* substitutional Ru on Si sites at the (103)[010] symmetric tilt grain boundary of C11b-MoSi2, one segregated atom for every 0.99 nm² of boundary: PBEsol (remark: not checked against measurements; the solute relaxes over 1 Å off that site) energy change on moving the solute from a substitutional site in bulk MoSi2 to the most stable segregation site -2.06 eV